First-principles data

| Formula | System | Functional | Remark | Initial-state part of the Si 2p3/2 shift (relative to the substrate's own line) [eV] |
|---|---|---|---|---|
| Si(100)-(2×1), with one H on each dimer atom | surface Si atom (bonded to 3 Si, and to Sb of the adsorbate; level with the adsorbate-free surface's top heavy atom) beside the adsorbed product of the step Si-H* + SbCl3 → Si-SbCl2* + HCl, coverage 0.85 per nm² | r2SCAN ΔSCF on r2SCAN+rVV10 geometries | its lab check passed, but had no case like this; the product may have lower forms | 0.21 |